DFT results

Calculations on a (100)-oriented surface of In$_{4}$SbTe$_{3}$ [I4/mmm, No. 139] (6.1 Å thick film) with HSE06 yield a computed band gap of 0.00 eV.

Calculations on Cr$_{2}$O$_{11}$Ta$_{2}$ [R$\bar{3}$m, No. 166] with vdW-DF-cx+U yield a computed band gap of 2.00 eV.

With PBEsol, we obtain for As$_{3}$Co$_{4}$PS$_{4}$ [Cm, No. 8] a volume of 14.0 Å³/atom.

With vdW-DF-C09, we obtain for a free-standing 2D crystal of CaClO [C2/m, No. 12] (3-layer) a computed band gap of 2.60 eV.

With PET-OMat-S (machine-learned potential), we obtain for the (110) surface of TaCoAl2 [P4/mmm] (10.0 Å film) a surface energy of 1.97 J/m2.

With r²SCAN, we obtain for Sn at the Sb position in Au$_{2}$Sb [P6$_{3}$/mmc, No. 194] (1 out of 8) a lattice constant a of 4.137 Å, a lattice constant c of 8.837 Å, a mean distance from the doped site to its 6 nearest neighbours of 2.827 Å and a change in volume per atom of -0.476 %.

Calculations on a (001)-oriented surface of Br$_{2}$I$_{2}$In$_{2}$Sn [C2/m, No. 12] (15.0 Å thick film) with HSE06 yield an electron affinity of 3.02 eV.

With PBEsol, we obtain for pyrochlore Lu2Ti2O7 [Fd-3m] a volume of 11.3 Å³/atom.

Calculations on Pt at the Fe position (next to 8 Fe) in AlFe$_{5}$ [C2/m, No. 12] (1 out of 20) with r2SCAN+rVV10 (remark: doubtful: it includes the strain energy of another functional's geometry) yield a substitution energy of -0.52 eV.

With r2SCAN+rVV10, we obtain for Hf3Zr2TaN6 [P3m1] a density of states within about 0.4 eV of the Fermi level of 0.268 states/eV per atom.

Calculations on Bi$_{2}$F$_{8}$Fe [C2/m, No. 12] with HSE06 (remark: doubtful) yield a computed widest gap near the Fermi level of 2.905 eV.

With PET-MAD-S 1.6 (machine-learned potential), we obtain for Al$_{5}$NbRh$_{4}$ [P4/mmm, No. 123] (remark: without LO-TO splitting) a top optical phonon of 399 cm-1.

With N12-SX, we obtain for a neutral C antisite on the N site in a sheet of C$_{4}$CuN$_{4}$Ni (20-atom simulation cell) an electron affinity of 5.01 eV.

Calculations on Co at the Zr position in OZr$_{3}$ [R$\bar{3}$c, No. 167] (1 out of 24) with r²SCAN yield a substitution energy of 2.07 eV.

Calculations on CZTS [I$\bar{4}$2m, No. 121] with HSE06 yield a computed widest gap near the Fermi level of 1.258 eV and a computed gap between filled and empty levels of 1.258 eV.

With PBEsol, we obtain for Pb$_{3}$Sn [I$\bar{4}$2d, No. 122] a density of states within about 0.4 eV of the Fermi level of 0.548 states/eV per atom and a highest zone-centre vibration of the computed cell of 113.1 cm⁻¹.

With LDA, we obtain for tantalum disilicide [P3$_{1}$12, No. 151] a density of states within about 0.4 eV of the Fermi level of 0.302 states/eV per atom.

Calculations on CuF$_{3}$Fr [I4/mcm, No. 140] with PBEsol yield a reflectance at 589 nm of 0.887 %, a refractive index at 589 nm of 1.069, an extinction coefficient at 589 nm of 0.183, a refractive index at 193 nm of 1.833 and an extinction coefficient at 193 nm of 0.231.

Calculations on MgTiNb2O8 [C2] with PBE0 yield a computed widest gap near the Fermi level of 4.945 eV and a computed gap between filled and empty levels of 4.945 eV.

Calculations on a neutral C vacancy in C$_{2}$Sc$_{3}$ [P$\bar{3}$m1, No. 164] (C-rich case, periodic cell with 35 atoms) with r2SCAN+D3(BJ) yield a defect formation energy of 0.87 eV.

Calculations on a sheet of Na2PdCl6 [R-3] (2 layers) with r2SCAN+D3(BJ) yield an electron affinity of 6.17 eV.

With r²SCAN, we obtain for a neutral O vacancy in In$_{8}$IrO$_{8}$ [I4/mmm, No. 139] (34-atom simulation cell) a mean outward shift of the defect site's first shell of neighbours of 0.172 Å and a largest shift of a host atom of 0.228 Å.

With r²SCAN, we obtain for Ca$_{5}$In$_{2}$ [C2/c, No. 15] a density of states within about 0.4 eV of the Fermi level of 0.568 states/eV per atom.

Calculations on MgCo2As2 [Fmmm] with r²SCAN yield a density of states within about 0.4 eV of the Fermi level of 0.409 states/eV per atom, a spin polarisation near the Fermi level of 12.41 % and a largest spin moment on one atom of 0.740 μB.

With HSE06, we obtain for a (10$\bar{1}$0)-oriented surface of MoNi$_{5}$ [P$\bar{6}$2m, No. 189] (7.5 Å thick film) a density of states within about 0.2 eV of the Fermi level of 0.562 states/eV per atom.

With r²SCAN, we obtain for a (110)-oriented surface of CoMnRhSi [F$\bar{4}$3m, No. 216] (4.1 Å thick film) a work function of 4.52 eV.

With HSE06, we obtain for the (100) surface of K5H4F [Immm] (5.9 Å film) a surface energy of 0.34 J/m2.

With PBEsol, we obtain for neutral He at an interstitial site in HgI$_{4}$SnTl$_{2}$ [C2/m, No. 12] (supercell size: 24 atoms, reference: pure elements) a defect formation energy of 0.35 eV.

Calculations on P substituting for Se (next to 1 Ge, 3 Li and 2 Zr) in Li2GeZrSe4 [P2/m] (1 in 16) with vdW-DF3-opt2 (remark: doubtful: it includes the strain energy of another functional's geometry) yield a substitution energy of 1.35 eV.

Calculations on Ti9InAl2 [P4/mmm] with r²SCAN yield a density of states within about 0.4 eV of the Fermi level of 1.144 states/eV per atom.

Calculations on Ag$_{3}$AuPt$_{2}$ [P$\bar{3}$m1, No. 164] with EAM (force field) yield a shear modulus (Hill average) of 42.15 GPa, a Young's modulus (Hill average) of 115.5 GPa, an elastic constant C11 of 257.2 GPa, an elastic constant C12 of 143.8 GPa, an elastic constant C13 of 102.7 GPa and an elastic constant C33 of 174.1 GPa.

Calculations on a sheet of SrH2S2 [P-3m1] (4 layers) with HSEsol (remark: doubtful) yield a mean electron mass of 0.64 m_e.